At the DFT-r2SCAN level, Ti4PdPt3Sn2Si2 (space group Cmm2) shows a hole effective mass (harmonic mean over directions) of 0.752 m_0 and a formation energy referenced to the P-43m phases of Ti4PdPt3Sn4 and Ti4PdPt3Si4 of 25.00 meV atom⁻¹.
At the DFT-PBEsol level, orthorhombic Y3BiO4S2 (space group Amm2, No. 38) (remark: doubtful) shows a hole effective mass (harmonic mean over directions) of 1.394 m_0.
At the DFT (LDA) level, rhombohedral Na2TaNbO6 (space group R3, No. 146) (remark: doubtful) shows a hole effective mass (harmonic mean over directions) of 2.529 m_0.
At the PBE+D4 level, rhombohedral InGaC3N6 (space group R3c, No. 161) shows a hole effective mass (harmonic mean over directions) of 1.922 m_0.
According to DFT-PBE, monoclinic FeAs4 (space group C2/c, No. 15) (remark: doubtful: the gap is so narrow that the bands may be inverted) has a hole effective mass (harmonic mean over directions) of 2.255 m_0.
According to DFT-PBEsol, cubic Cu4OS (space group P-43m, No. 215) has a hole effective mass (harmonic mean over directions) of 0.355 m_0 and a single-crystal elastic constant C44 of -0.83 GPa.
At the r2SCAN+rVV10 level, monoclinic Li6VPO8 (space group Pm, No. 6) (remark: doubtful) shows a hole effective mass (harmonic mean over directions) of 3.037 m_0.
At the PBE+D3(BJ) level, monoclinic Cd2HgZn5S8 (space group Pm, No. 6) shows a hole effective mass (harmonic mean over directions) of 0.429 m_0 and a formation energy referenced to the Pm phases of Hg3Zn5S8 and Cd3Zn5S8 of 0.322 meV atom⁻¹.
According to DFT (LDA), monoclinic MgCdZn8Se10 (space group Pm, No. 6) has a hole effective mass (harmonic mean over directions) of 0.265 m_0.
According to TPSS, a 2D sheet of r-boron nitride (space group R3m, No. 160) (5 layers thick) has a hole effective mass (harmonic mean over directions) of 1.111 m_0.
At the DFT-PBEsol level, orthorhombic Sc3AlInN5 (space group Imm2, No. 44) shows a hole effective mass (harmonic mean over directions) of 0.467 m_0 and a formation energy referenced to the Immm phases of Sc3In2N5 and Sc3Al2N5 of 34.92 meV atom⁻¹.
According to GLLB-SC, Sb2S3 (space group Pnma) (remark: doubtful) has a hole effective mass (harmonic mean over directions) of 0.578 m_0.
At the DFT (LDA) level, monoclinic Li2SiGeO5 (space group Cc, No. 9) (remark: doubtful) shows a hole effective mass (harmonic mean over directions) of 3.485 m_0.
At the DFT-PBE level, rhombohedral InSc2AlO6 (space group R3, No. 146) shows a hole effective mass (harmonic mean over directions) of 1.676 m_0.
According to rev-vdW-DF2, a 2D sheet of monoclinic W2Se3S (space group Cm, No. 8) (2 layers thick) has a hole effective mass (harmonic mean over directions) of 1.319 m_0.
According to DFT-PBEsol, Sc3Al2N5 (space group C2/m) has a hole effective mass (harmonic mean over directions) of 0.420 m_0.
At the DFT-PBEsol level, orthorhombic Hf3SnSi2Ge2O16 (space group Pmm2, No. 25) shows a hole effective mass (harmonic mean over directions) of 1.571 m_0 and a formation energy referenced to the Immm phases of Sn2SiGeO8 and Hf2SiGeO8 of 5.014 meV atom⁻¹.
According to DFT-PBEsol, Hf2ZrSnO8 (space group Immm) has a hole effective mass (harmonic mean over directions) of 1.888 m_0 and a formation energy referenced to the Cmmm phases of HfSnO4 and HfZrO4 of 16.07 meV atom⁻¹.
At the DFT-PBEsol level, trigonal TiSnSi2O8 (space group P3m1, No. 156) shows a hole effective mass (harmonic mean over directions) of 1.708 m_0 and a highest Γ-point phonon frequency of the simulation cell of 1177 cm^-1.
At the PBE+D3(BJ) level, a 2D sheet of orthorhombic GaTeCl (space group Pnnm, No. 58) (thickness 1 layer) shows a hole effective mass (harmonic mean over directions) of 0.324 m_0.
At the DFT-r2SCAN level, orthorhombic Ga4AlSb3As2 (space group Imm2, No. 44) shows a hole effective mass (harmonic mean over directions) of 0.092 m_0 and a formation energy referenced to the Imm2 phases of Ga4AlSb5 and Ga4AlAs5 of 21.79 meV atom⁻¹.
According to PBE+D3(BJ), monoclinic Hf3ZrSSe7 (space group Cm, No. 8) (remark: doubtful: the gap is so narrow that the bands may be inverted) has a hole effective mass (harmonic mean over directions) of 0.285 m_0.
According to DFT-PBE, MgCdZn2Se2S2 (space group Cm) has a hole effective mass (harmonic mean over directions) of 0.375 m_0.
At the DFT-PBE level, orthorhombic Rb2Sn2Cl5Br (space group Cmmm, No. 65) shows a hole effective mass (harmonic mean over directions) of 0.079 m_0.
At the DFT-PBEsol level, monoclinic Li3AlGa2O6 (space group C2/m, No. 12) shows a hole effective mass (harmonic mean over directions) of 1.624 m_0 and a formation energy referenced to the R-3m phases of LiAlO2 and LiGaO2 of 7.114 meV atom⁻¹.
At the DFT-PBEsol level, SnSiO4 (space group C2221) shows a hole effective mass (harmonic mean over directions) of 3.972 m_0.
According to PW91, hexagonal BaSrH3NO6 (space group P-6, No. 174) (remark: doubtful) has a hole effective mass (harmonic mean over directions) of 2.027 m_0.
At the DFT-PBEsol level, monoclinic SnSi2O6 (space group C2, No. 5) (remark: doubtful) shows a hole effective mass (harmonic mean over directions) of 3.063 m_0.
At the DFT-PBE level, triclinic Zn3Cd2HgS6 (space group P1, No. 1) shows a hole effective mass (harmonic mean over directions) of 0.331 m_0 and a formation energy referenced to the Cm phases of ZnHgS2 and ZnCdS2 of 0.568 meV atom⁻¹.
At the revPBE level, tetragonal Sr2HfZrO6 (space group I4/m, No. 87) shows a hole effective mass (harmonic mean over directions) of 2.310 m_0 and a highest Γ-point phonon frequency of the simulation cell of 771.3 cm^-1.
According to DFT-PBE, monoclinic SnGeSi4O12 (space group C2, No. 5) (remark: doubtful) has a hole effective mass (harmonic mean over directions) of 3.178 m_0.
At the PBE+D3(BJ) level, hexagonal MoSeTe (space group P6_3mc, No. 186) shows a hole effective mass (harmonic mean over directions) of 1.083 m_0, a Voigt–Reuss–Hill shear modulus of 41.35 GPa, an aggregate Young's modulus Y (VRH) of 98.63 GPa, a single-crystal elastic constant C11 of 159.2 GPa and a single-crystal elastic constant C12 of 34.48 GPa.